Formula  Space group  System  Theory  Result
Mg3Ir2CuIn3  P-62m  (10-10) surface, 6.6 Å film  r2SCAN meta-GGA  surface energy 1.34 J/m²
V5Al2  C2/m  (100) surface, 9.1 Å film  HSE06 hybrid DFT  work function 3.92 eV